r2SCAN on HSE06 geometries gives Ca on Ga's site next to Mg on Ga's site in wurtzite GaN (P63mc) (charge -1, spin 1/2, about Cs symmetry, nucleus: Ca with 4 N at 2.21 to 2.26 Å, part of the defect, 2.23 Å from the atom with the most spin) (remark: the isotropic part lacks core polarization) a ⁴³Ca Fermi contact coupling of -14.1 MHz and an anisotropic ⁴³Ca hyperfine constant b (A∥ = a + 2b) of -7.28 MHz.